GGA-PBEsol predicts that Cu2Ag (space group Fd-3m) (remark: doubtful: the average over energy may be far from the value at the Fermi level itself, and can even change the other way) has a density of states within about 0.2 eV of the Fermi level of 0.325 states/eV per atom.

vdW-DF2 predicts that tetragonal ordered K0.5Na0.5SnBi (space group P4mm) has a density of states within about 0.2 eV of the Fermi level of 0.515 states/eV per atom.

r2SCAN+SOC gives hexagonal TaAu5 (space group P-62m) a density of states within about 0.2 eV of the Fermi level of 0.344 states/eV per atom.

optB88-vdW predicts that tetragonal Ag5Y (space group P4/mmm) (in the unit cell of Mg5Y) has a density of states within about 0.2 eV of the Fermi level of 0.550 states/eV per atom.

HSE gives trigonal TiTaS3Se (space group P3m1) a density of states within about 0.2 eV of the Fermi level of 0.306 states/eV per atom.

GGA-PBEsol gives NdInOSe2 (space group P4/nmm) a density of states within about 0.2 eV of the Fermi level of 1.310 states/eV per atom, a spin polarisation near the Fermi level of 90.33 % and a largest spin moment on one atom of 2.835 μB.

PBEsol+SOC gives tetragonal LiLaCoAl2 (space group P4/mmm) a density of states within about 0.2 eV of the Fermi level of 0.556 states/eV per atom.

r²SCAN gives cubic MgNiCuZn (space group F-43m) (P = 5 GPa) a density of states within about 0.2 eV of the Fermi level of 0.389 states/eV per atom and a mean Fermi velocity of 8.278 10⁵ m/s.

r²SCAN predicts that IrAuCu2 (space group R3m) (on the lattice of NiAuCu2) has a density of states within about 0.2 eV of the Fermi level of 0.579 states/eV per atom and a mean Fermi velocity of 4.586 10⁵ m/s.

r2SCAN+rVV10 gives Ta3NbRh4 (space group I4/mmm) a density of states within about 0.2 eV of the Fermi level of 0.748 states/eV per atom.

WC predicts that RhSi2 (space group Fm-3m) has a density of states within about 0.2 eV of the Fermi level of 0.321 states/eV per atom and a mean Fermi velocity of 8.402 10⁵ m/s.

r²SCAN predicts that cubic HfNi3 (space group Pm-3m) has a density of states within about 0.2 eV of the Fermi level of 0.299 states/eV per atom and a mean Fermi velocity of 2.055 10⁵ m/s.

DFT-LDA gives rhombohedral TiNbMo2O6 (space group R3) a density of states within about 0.2 eV of the Fermi level of 0.765 states/eV per atom, a spin polarisation near the Fermi level of -12.42 % and a largest spin moment on one atom of 0.364 μB.

GGA-PBEsol gives rhombohedral Ta2SiC (space group R-3m) (in the unit cell of Ta2GaC) a density of states within about 0.2 eV of the Fermi level of 0.654 states/eV per atom, a mean Fermi velocity of 5.101 10⁵ m/s, a Drude plasma energy (mean over directions) of 6.326 eV, a Drude plasma energy (in the basal plane) of 6.377 eV, a Drude plasma energy (along c) of 6.223 eV and a resistivity times mean free path, ρλ (mean over directions) of 7.557 10⁻¹⁶ Ω m².

vdW-DF-C09 predicts that monoclinic ordered Hf0.5Ti0.5SeTe (space group Pm) ((100) biaxial strain, ε∥ = +1.5%, ε⊥ = 0) has a density of states within about 0.2 eV of the Fermi level of 0.315 states/eV per atom, an energy relative to the unstrained cell of 4.030 meV/atom and a mean in-plane stress, positive in tension of 1.813 GPa.

LAK gives tetragonal Pb2C (space group I-4m2) (remark: doubtful) a density of states within about 0.2 eV of the Fermi level of 0.432 states/eV per atom.